First-principles data

ZrSi$_3$O$_8$ [No. 6] by CHGNet 0.3.0 (machine-learned potential) -> volume 13.5 Å³/atom